Computed values

bare Mo(110) slab, reaction InCp → In* + C5H5* (InCp = (cyclopentadienyl)indium), 1.12 nm² supercell by r2SCAN+rVV10 (remark: this method missed its lab check on barriers; a higher saddle may lie on the way; the adsorbed molecule has a nearly broken bond) → ETS − EIS, with the adsorbed state as initial state (IS) 0.13 eV
bare W(100), one impact of a neutral 25 eV He atom, incident along the normal, on a line that passes 1.87 Å from W at the top and 1.94 Å from W at the top, slab at 0 K by r2SCAN molecular dynamics (remark: not checked against measurements; one trajectory, not a mean) → kinetic energy of the scattered He 22.95 eV, reflected He energy as a percentage of its incident energy 91.8 %, θ_out of reflected He w.r.t. the surface normal 5 deg, angle through which the reflected He projectile is deflected from its original direction 175 deg
alpha-quartz SiO2 (space group P3221), B on Si's site next to a vacancy of O, net spin 0 μB at charge +1 and 1 μB at charge 0, in a metastable form at charge +1 by r²SCAN (remark: such energies were too low in their lab check) → Eem^vert (e⁻ capture, initial q = +1) 1.11 eV, E_abs for electron photoemission to the conduction band from q = 0 (vertical) 6.02 eV, Eem for hole capture at q = 0 (vertical, if radiative) 0.59 eV, vertical optical ionization energy, hole to the valence band, initial charge state +1 5.49 eV
amorphous HfO2 surface with an OH density of 6.7 nm⁻², reaction C3H9Si* + H2O → C3H10OSi + H* at a full inhibitor layer of (dimethylamino)trimethylsilane (bound by SiMe3(NMe2) + H* → SiC3H9* + C2H7N; 2.5 per nm²), 1.19 nm² supercell by HSE06-D3(BJ)//r2SCAN+rVV10 (remark: r2SCAN+rVV10 missed its lab check on layers' densities and losses; a higher saddle may lie on the way; one patch of a glass that a learned potential made) → ETS − EIS, with the adsorbed state as initial state (IS) 1.80 eV, apparent activation energy relative to the separated reactants 0.92 eV
bare (111) face of Pt, one impact of a neutral 14.3 eV Xe atom, polar angle of incidence 45°, impact parameters of 1.53 Å and 1.54 Å with respect to two first-layer Pt atoms, surface temperature 0 K, evaluated when the force on the projectile peaks by r2SCAN molecular dynamics (remark: one trajectory, not a mean) → F_projectile 17.2 eV/Å, projectile–nearest Pt distance 2.07 Å, depth z of the projectile (z = 0 at the topmost host atom, z > 0 below) -1.77 Å, projectile kinetic energy Ek 8.76 eV
wurtzite cadmium selenide (space group P6_3mc), C interstitial (C_i), under the most favourable growth conditions for the dopant, Δμ_C = 0 eV relative to the elemental phase by r2SCAN+rVV10 with HSE06 band edges (remark: a lower state may be missing; not checked against measurements) → formation energy in the +3 charge state with the Fermi level at the valence band maximum 3.82 eV, formation energy in the +2 charge state with the Fermi level at the valence band maximum 3.97 eV, formation energy in the +1 charge state with the Fermi level at the valence band maximum 4.29 eV, formation energy in the 0 charge state with the Fermi level at the valence band maximum 5.29 eV, formation energy in the -1 charge state with the Fermi level at the valence band maximum 7.14 eV, formation energy in the -2 charge state with the Fermi level at the valence band maximum 9.41 eV
gaseous HOSiH2OSiH2OH by ωB97X-D3(BJ) → dipole moment 2.44 D
amorphous Al2O3 surface with an OH density of 7.2 nm⁻², GeCl4 adsorbed, 1.11 nm² supercell by r2SCAN+rVV10 (remark: includes a surface proton's move; one patch of a glass that a learned potential made; the slab has a lower form) → nearest-neighbor distance from the molecule's Ge to surface O 2.00 Å, nearest-neighbor distance from the molecule's Cl to surface H 2.44 Å, Δd_max(Ge–Cl)/d0 upon adsorption 5 %, net QTAIM (Bader) charge of the adsorbed species -0.14 e